We ran vdW-DF2 on Ti3Fe2Ga3 (P-62m) and found that its mean density of states in a window of roughly ±0.4 eV centred on E<sub>F</sub> is 0.715 states/eV per atom.

When NaH<sub>4</sub>WNS<sub>4</sub> (I-4) is calculated with GW (G0W0 from r²SCAN), the calculated E<sub>g</sub> is 3.69 eV.